formula & symmetry & case & functional & remark & result \\
\hline
gas-phase dissociative ionization e⁻ + IrCp(CO)(SMe2) → Ir(CO)(SMe2) + Cp⁺ + 2 e⁻ & - & - & PBE0-D3(BJ)//ωB97X-D3(BJ) & not checked against measurements & thermochemical threshold energy at 0 K 11.82 eV \\
3C-SiC & F-43m & In migration by the interstitial mechanism, path: the lowest for long-range travel, charge +3 & HSE06 & not checked against measurements & migration barrier 3.69 eV; migration volume (positive if pressure raises the barrier) 2.0 Å³; slope of the migration barrier with tensile biaxial strain in the (001) plane (minimum over orientations) -145 meV/%; slope of the migration barrier with tensile biaxial strain in the (001) plane (maximum over orientations) 14 meV/%; slope of the migration barrier with tensile strain under uniaxial stress along [110] (minimum over orientations) -181 meV/%; slope of the migration barrier with tensile strain under uniaxial stress along [110] (maximum over orientations) 88 meV/% \\
interstitial C at the coincidence interface of Al3Sc(111) with two sheets of graphene & - & most stable site, one solute atom per 0.87 nm², matched at 3:16 surface cells, rotated by 30°, graphene strained by 1.8% and 1.8% & r2SCAN+rVV10 & an idealized interface, with no sites tried inside the graphene & shortest C-Al distance from the solute 2.05 Å; shortest C-Sc distance from the solute 2.13 Å; Bader charge of the C solute -3.22 e; Hirshfeld magnetic moment of the C solute 0.00 μB; Voronoi volume of the C solute 9.2 Å³ \\
OH* → H* + O* on Si-terminated Mo3Si(110) & - & - & harmonic transition-state theory on r2SCAN+rVV10//rev-vdW-DF2 & the same calculation in rev-vdW-DF2 missed its lab check on barriers & log10 of the forward rate constant in s⁻¹ (200 °C) 2.2; log10 of the forward rate constant in s⁻¹ (300 °C) 4.0; log10 of the forward rate constant in s⁻¹ (400 °C) 5.2; log10 of the backward rate constant in s⁻¹ (300 °C, per site at unit coverages) 5.1 \\
α-cristobalite SiO2(101) with 4.9 single silanols per nm² & - & F atom (bonded to Sn; accepting an H bond from O; one of 2 alike) of intact adsorbed SnF4, coverage 0.61 per nm² & HSE06 ΔSCF on r2SCAN+rVV10 geometries & its lab check passed, but had no case like this & core-level F 1s binding energy (from the vacuum level of the adsorbate-free surface, calibrated to one measured line) 690.93 eV \\
BPSG with an atomic ratio B:P:Si = 3:2:14 (modeled as Si28B6P4O75) & - & reaction B-O + HF → B-F + H-O of one molecule with one B-O bond, at one 1.36 Å bond of the attacked BO3 unit, selected for low transition-state energy, the leaving O bridging 1 B and 1 Si at an angle of 139° & PBE0-D3(BJ) on r2SCAN+rVV10 geometries & the glass is a bond-switching model & computed gap of the cell at Γ (before the molecule comes) 7.81 eV; computed gap of the cell at Γ (with the molecule beside it, before it reacts) 7.80 eV \\
reaction CH2C* → CH2* + C* on Si-terminated HfSi(210) (axes b < c < a) & - & - & optB88-vdW//rev-vdW-DF2 & the same calculation in rev-vdW-DF2 missed its lab check & activation barrier from the adsorbed reactant 2.06 eV \\
H interstitial in an amorphous In-Zn mixed oxide (In:Zn = 1:2 by moles of metal) & - & structure 3, 156 atoms per cell & r²SCAN & a learned potential made the glass; not checked against measurements & mean energy over all O sites, relative to the most stable form found (charge +1) 0.99 eV; standard deviation of the energy over all O sites (charge +1) 0.34 eV \\